Calculated properties

ordered Hf0.5Zr0.5O2 (Pc), Sc–vacancy complex (ScHf–VO), 2Hf+2Zr-coordinated O site (mean 2.19 Å), net spin polarization 1 μB in the 0 charge state and 0 μB in the -1 charge state, 0 state taken in its metastable configuration / DFT-HSE06 (remark: the host also self-traps holes; such energies were too low in their lab check) / vertical emission energy if radiative (hole capture at charge -1): 3.15 eV / vertical photoionization energy (hole release from charge 0): 4.99 eV
α-cristobalite SiO2(101) surface with 4.9 single silanol groups/nm², reaction Zr-O-H* + ZrCl4 → Zr-O-ZrCl3* + HCl (next cycle's ligand exchange; following O-H* + ZrCl4 → O-ZrCl3* + HCl and then O-ZrCl3* + H2O → O-ZrCl2(OH)* + HCl and then O-ZrCl2(OH)* + H2O → O-ZrCl(OH)2* + HCl and then O-ZrCl(OH)2* + H2O → O-Zr(OH)3* + HCl; the grafted Zr is bonded to one O and one OH of the surface), 1.63 nm² surface cell / r2SCAN+rVV10 (remark: so low a frequency is only rough) / lower bound on the transition state's imaginary frequency: 76 cm-1